## Pd<sub>4</sub>Ba<sub>3</sub>Sb<sub>4</sub> in #47
r2SCAN+rVV10 results
absorption of a small sphere in water (400 to 700 nm): 17 μm²/μm³
absorption of a small sphere in water (700 to 1350 nm): 8.5 μm²/μm³

## Ni<sub>2</sub>ErSi<sub>2</sub> in #139
r2SCAN meta-GGA results
absorption of a small sphere in water (400 to 700 nm): 22 μm²/μm³
absorption of a small sphere in water (700 to 1350 nm): 6.8 μm²/μm³

## parkerite-type Bi<sub>2</sub>Rh<sub>3</sub>S<sub>2</sub>
r2SCAN meta-GGA results
absorption of a small sphere in water (400 to 700 nm): 13 μm²/μm³
absorption of a small sphere in water (700 to 1350 nm): 4.6 μm²/μm³

## Sc4MoRu5 in P4/mmm
r2SCAN meta-GGA results
absorption of a small sphere in water (400 to 700 nm): 12 μm²/μm³
absorption of a small sphere in water (700 to 1350 nm): 5.2 μm²/μm³

## Al<sub>6</sub>RhRu<sub>5</sub> in #65
r2SCAN meta-GGA results
absorption of a small sphere in water (400 to 700 nm): 25 μm²/μm³
absorption of a small sphere in water (700 to 1350 nm): 5.6 μm²/μm³

## Ga<sub>3</sub>NiCa in #63
r2SCAN meta-GGA results
absorption of a small sphere in water (400 to 700 nm): 16 μm²/μm³
absorption of a small sphere in water (700 to 1350 nm): 4.9 μm²/μm³

## In<sub>2</sub>Zr<sub>4</sub>CP in #164
r2SCAN meta-GGA results
absorption of a small sphere in water (400 to 700 nm): 15 μm²/μm³
absorption of a small sphere in water (700 to 1350 nm): 4.9 μm²/μm³

## PtIr<sub>4</sub> in #71
r2SCAN meta-GGA results
absorption of a small sphere in water (400 to 700 nm): 7.4 μm²/μm³
absorption of a small sphere in water (700 to 1350 nm): 1.7 μm²/μm³

## Au<sub>2</sub>Pt<sub>7</sub>Y<sub>3</sub> in #166
r2SCAN meta-GGA results
absorption of a small sphere in water (400 to 700 nm): 14 μm²/μm³
absorption of a small sphere in water (700 to 1350 nm): 4.4 μm²/μm³

## Al<sub>3</sub>Fe<sub>4</sub> in #139
r2SCAN meta-GGA results
absorption of a small sphere in water (400 to 700 nm): 15 μm²/μm³
absorption of a small sphere in water (700 to 1350 nm): 4.2 μm²/μm³

## La8IrCu2 in C2/m
r2SCAN meta-GGA results
absorption of a small sphere in water (400 to 700 nm): 18 μm²/μm³
absorption of a small sphere in water (700 to 1350 nm): 3.8 μm²/μm³

## CaAc2InN in P4/mmm
r2SCAN+rVV10 results
absorption of a small sphere in water (400 to 700 nm): 18 μm²/μm³
absorption of a small sphere in water (700 to 1350 nm): 5.8 μm²/μm³

## Sn<sub>4</sub>Cu<sub>4</sub>Tm<sub>3</sub> in #71
r2SCAN meta-GGA results
absorption of a small sphere in water (400 to 700 nm): 12 μm²/μm³
absorption of a small sphere in water (700 to 1350 nm): 4.9 μm²/μm³

## Al<sub>2</sub>Ag<sub>5</sub>Mg in #139
r2SCAN meta-GGA results
absorption of a small sphere in water (400 to 700 nm): 15 μm²/μm³
absorption of a small sphere in water (700 to 1350 nm): 4.9 μm²/μm³

## RbTe<sub>2</sub>O<sub>6</sub> in #227
r2SCAN meta-GGA results
absorption of a small sphere in water (400 to 700 nm): 7.0 μm²/μm³
absorption of a small sphere in water (700 to 1350 nm): 31 μm²/μm³

## Zn<sub>7</sub>Ni<sub>5</sub>Sr in #44
r2SCAN meta-GGA results
absorption of a small sphere in water (400 to 700 nm): 17 μm²/μm³
absorption of a small sphere in water (700 to 1350 nm): 4.6 μm²/μm³